[HSE06 ΔSCF on r²SCAN+rVV10 geometries] hydroxylated (0001) surface of α-Al₂O₃ with a bridging OH density of 15.3 nm⁻², Al atom (in C2H5Al; bonded to 2 C, and to 2 O of the surface) of the adsorbed product of the step O-AlMe2* + O → O-AlMe(CH2)* + OH (earlier: AlMe3 monomer binds at O-H and loses Me as CH4), coverage 0.73 per nm² (remark: its lab check passed, but had no case like this; its calibration, in a metal, may not carry over; the product may have lower forms): E_B(Al 2p3/2) (adsorbate-free surface E_vac = 0, calibrated to one experimental line) = 77.20 eV
[HSE06 ΔSCF on r²SCAN+rVV10 geometries] AlN(0001) with 3/4 ML of F (1 ML = one per top-layer Al atom), surface Al atom (bonded to 3 N, and to Cl of the adsorbate; 1.7 Å below the adsorbate-free surface's top heavy atom) beside intact adsorbed HCl, coverage 1.00 per nm² (remark: its lab check passed, but had no case like this; the slab has an unscreened polarization field; the slab's own field lowers the top's lines by roughly 0.55 eV against the substrate's; its calibration, in a metal, may not carry over; at best metastable, as a reacted form is lower; a bond of the surface opens): E_B(Al 2p3/2) (adsorbate-free surface E_vac = 0, calibrated to one experimental line) = 80.51 eV
[PBEsol ΔSCF on r²SCAN+rVV10 geometries] Ru(0001) with 1 ML of H in fcc sites, Al atom (in a molecule with no bond to the surface; bonded to O and 2 C) of intact adsorbed AlMe2(OiPr), coverage 0.99 per nm² (remark: its lab check passed, but had no case like this; its calibration, in a metal, may not carry over; at best metastable, as a reacted form is lower; a charge-transfer final state, so the main line may lie higher): Al 2p3/2 binding energy (referenced to the Fermi level, calibrated to one measured line) = 72.79 eV
[r²SCAN ΔSCF on r²SCAN+rVV10 geometries] non-crystalline InGaZnO₄ carrying 6.9 OH per nm² of surface, Al atom (in AlCl; bonded to Cl, and to 3 O of the surface) of the adsorbed product of the step O-H* + O-AlCl2* → (O)2AlCl* + HCl (earlier: AlCl3 monomer binds at O-H and loses Cl as HCl), coverage 0.86 per nm² (remark: its lab check passed, but had no case like this; one small patch, and a learned potential made the glass; the surface is metastable, as it has a lower form; its calibration, in a metal, may not carry over; the product may have lower forms): E_B(Al 2p3/2) (adsorbate-free surface E_vac = 0, calibrated to one experimental line) = 78.40 eV
[r²SCAN ΔSCF on r²SCAN+rVV10 geometries] Al(111) (clean surface), surface Al atom (bonded to 7 Al, and to Cl and Ta of the adsorbate; 0.3 Å above the adsorbate-free surface's top heavy atom) beside the adsorbed product of the step TaCl5 → TaCl4* + Cl*, coverage 0.91 per nm² (remark: its lab check passed, but had no case like this; the product may have lower forms): Al 2p3/2 binding energy (referenced to the Fermi level, calibrated to one measured line) = 73.18 eV, Al 2p3/2 binding energy shift relative to the substrate peak = 0.53 eV, initial-state part of BE(Al 2p3/2) − BE(substrate Al 2p3/2) = 0.49 eV, final-state relaxation term in BE(Al 2p3/2) − BE(substrate Al 2p3/2) = 0.04 eV
[PBEsol ΔSCF on r²SCAN+rVV10 geometries] α-cristobalite SiO2(101) with 4.9 single silanols per nm², Al atom (bonded to 2 C and Cl, and to O of the surface) of intact adsorbed AlEt2Cl, coverage 0.61 per nm² (remark: its lab check passed, but had no case like this; its calibration, in a metal, may not carry over): E_B(Al 2p3/2) (adsorbate-free surface E_vac = 0, calibrated to one experimental line) = 78.85 eV
[PBEsol ΔSCF on r²SCAN+rVV10 geometries] bare anatase TiO2(101), Al atom (bonded to O and 2 C, and to O of the surface) of intact adsorbed AlMe2(OiPr), coverage 0.86 per nm² (remark: its lab check passed, but had no case like this; its calibration, in a metal, may not carry over): E_B(Al 2p3/2) (adsorbate-free surface E_vac = 0, calibrated to one experimental line) = 78.30 eV
[PBEsol ΔSCF on r²SCAN+rVV10 geometries] 2×1-reconstructed Si(100) slab with both atoms of every dimer singly Cl-terminated, Al atom (bonded to H and 2 C, and to Cl of the surface) of intact adsorbed AlHMe2, coverage 0.85 per nm² (remark: its lab check passed, but had no case like this; its calibration, in a metal, may not carry over; at best metastable, as a reacted form is lower): E_B(Al 2p3/2) (adsorbate-free surface E_vac = 0, calibrated to one experimental line) = 77.94 eV
[PBEsol ΔSCF on r²SCAN+rVV10 geometries] pristine monoclinic HfO₂(001), Al atom (bonded to 3 C, and to O of the surface) of intact adsorbed AlEt3, coverage 0.95 per nm² (remark: its lab check passed, but had no case like this; the surface is metastable, as it has a lower form; its calibration, in a metal, may not carry over; at best metastable, as a reacted form is lower): E_B(Al 2p3/2) (adsorbate-free surface E_vac = 0, calibrated to one experimental line) = 77.96 eV
[PBEsol ΔSCF on r²SCAN+rVV10 geometries] non-crystalline Ta₂O₅ carrying 4.7 OH per nm² of surface, Al atom (in C4H10AlO; bonded to O and C, and to 2 O of the surface) of the adsorbed product of the step O-H* + AlMe2(OiPr) → O-AlMe(OiPr)* + CH4, coverage 0.79 per nm² (remark: its lab check passed, but had no case like this; one small patch, and a learned potential made the glass; the surface is metastable, as it has a lower form; its calibration, in a metal, may not carry over; the product may have lower forms): E_B(Al 2p3/2) (adsorbate-free surface E_vac = 0, calibrated to one experimental line) = 78.05 eV
[PBEsol ΔSCF on r²SCAN+rVV10 geometries] clean (100) surface of TiN, Al atom (in C4H10AlO; bonded to O and C, and to 2 N and 2 Ti of the surface) of the adsorbed product of the step AlMe2(OiPr) → AlMe(OiPr)* + Me*, coverage 0.86 per nm² (remark: its lab check passed, but had no case like this; the program warned about the relaxation's electronic state; its calibration, in a metal, may not carry over; the product may have lower forms): Al 2p3/2 binding energy (referenced to the Fermi level, calibrated to one measured line) = 73.94 eV
[r²SCAN ΔSCF on r²SCAN+rVV10 geometries] hydroxylated wurtzite ZnO(0001) (5.6 bridging OH/nm²), Al atom (in AlCl2; bonded to 2 Cl, and to 2 O of the surface) of reacted AlCl3 (split into AlCl2 (on O and Zn) and Cl (on Zn)), coverage 0.92 per nm² (remark: its lab check passed, but had no case like this; the slab has an unscreened polarization field; the slab's own field lowers the top's lines by roughly 0.2 eV against the substrate's; its calibration, in a metal, may not carry over; other products may be lower): E_B(Al 2p3/2) (adsorbate-free surface E_vac = 0, calibrated to one experimental line) = 77.92 eV